With transition-state theory on r2SCAN+rVV10, we obtain for the reaction MoO2Cl2 → MoO2Cl* + Cl* at a full inhibitor layer of (dimethylamino)trimethylsilane (bound by SiMe3(NMe2) + F* → C2H6N* + SiC3H9F; 2.5 per nm²), less one molecule per cell, on a-HfO2 (F coverage: 6.7 nm⁻²) (1.19 nm² surface unit cell, gas-phase pressure of 10 Pa) (remark: not checked against measurements; one patch of a glass that a learned potential made; the product can fall back, so it assumes a further step that takes 1 s; the slab has a lower form; with estimated vibrations) a log10 of the net rate per site in s⁻¹, ignoring competing reactions (250 °C) of -3.1, a log10 of the net rate per site in s⁻¹, ignoring competing reactions (400 °C) of -5.3 and a log10 of the net rate per site in s⁻¹, ignoring competing reactions (550 °C) of -6.7.